Calculated properties

According to r2SCAN meta-GGA, an O atom (bonded to 2 In and 1 Zn; to 2 In and 2 Zn without the defect; 2.84 Å from the defect) at an O vacancy holding one H (charge -1; as H on metal; the missing O was bonded to 3 Zn; nearest metals Zn at 1.7 Å, Zn at 1.7 Å, Zn at 2.8 Å, Zn at 3.1 Å and In at 3.1 Å) in amorphous In-Zn oxide (In:Zn = 1:2) (remark: such values missed their lab check; a learned potential made the glass; it may ionize in a larger cell; metals trap two of the electrons, and in HSE06 such forms are almost never as stable as charge +1; includes a lasting rearrangement of the glass) has a ¹⁷O quadrupolar coupling constant C_Q of 3.61 MHz and an electric field gradient asymmetry parameter of 0.25.
At the HSE06 on r2SCAN geometries level, an O atom (bonded to 2 In and 1 Ga at 1.84 to 2.27 Å) in amorphous In-Ga-Zn-O (In:Ga:Zn = 1:4:1) (quenched sample no. 5, free of defects) (remark: such values missed their lab check; a learned potential made the glass) shows a ¹⁷O quadrupolar coupling constant C_Q of 5.92 MHz.
According to r2SCAN meta-GGA, an O atom (bonded to 3 In and 1 Ga at 1.87 to 2.46 Å) in amorphous In-Ga oxide (In:Ga = 3:1) (defect-free, quenched sample 7) (remark: such values missed their lab check; a learned potential made the glass; the sign means little, as η is near 1) has a ¹⁷O quadrupolar coupling constant C_Q of -2.58 MHz and an electric field gradient asymmetry parameter of 0.97.
At the r2SCAN meta-GGA level, an O atom (bonded to 1 In and 2 Zn at 1.94 to 2.14 Å) in amorphous In-Zn-O with In:Zn = 1:5 (quenched sample no. 5, free of defects) (remark: such values missed their lab check; a learned potential made the glass) shows a ¹⁷O quadrupolar coupling constant C_Q of 3.92 MHz and an electric field gradient asymmetry parameter of 0.30.
According to r2SCAN meta-GGA, an O atom (bonded to 3 Ga; 3.30 Å from the defect) at an O vacancy (charge +2; the missing O was bonded to 2 Ga and 2 Zn; nearest metals Ga at 2.1 Å, Ga at 2.3 Å, Zn at 2.4 Å, Zn at 2.7 Å and Ga at 3.6 Å) in amorphous Ga-Zn oxide (Ga:Zn = 2:1) (remark: such values missed their lab check; a learned potential made the glass) has a ¹⁷O quadrupolar coupling constant C_Q of 5.42 MHz and an electric field gradient asymmetry parameter of 0.19.
At the r2SCAN meta-GGA level, an O atom (bonded to 2 In and 2 Zn; 3.39 Å from the defect) at an O vacancy with one H 3.1 Å away (charge -1; as H on metal; the missing O was bonded to 1 Ga and 2 Zn; the metals nearest to the vacant site are Zn at 1.6 Å, Ga at 1.6 Å, Zn at 2.2 Å, Zn at 2.6 Å and In at 3.3 Å) in amorphous In-Ga-Zn oxide (In:Ga:Zn = 2:1:1) (remark: such values missed their lab check; a learned potential made the glass; the structure isn't a minimum in HSE06; it may ionize in a larger cell; metals trap two of the electrons, and in HSE06 such forms are almost never as stable as charge +1) shows a ¹⁷O quadrupolar coupling constant C_Q of 2.09 MHz and an electric field gradient asymmetry parameter of 0.54.
According to LAK on r2SCAN geometries, an O atom (bonded to 3 Zn; 2.77 Å from the defect) at interstitial H (charge +1; as a hydroxyl; nearest metals Ga at 2.5 Å, Zn at 2.6 Å, Zn at 2.9 Å, Zn at 2.9 Å and Zn at 3.0 Å) in amorphous Ga-Zn-O with Ga:Zn = 1:5 (remark: such values missed their lab check; a learned potential made the glass) has a ¹⁷O quadrupolar coupling constant C_Q of 4.33 MHz.
At the HSE06 on r2SCAN geometries level, an O atom (bonded to 4 In at 2.09 to 2.29 Å) in amorphous In-Zn oxide (In:Zn = 1:1) (defect-free, quenched sample 5) (remark: such values missed their lab check; a learned potential made the glass; the sign means little, as η is near 1) shows a ¹⁷O quadrupolar coupling constant C_Q of -2.89 MHz.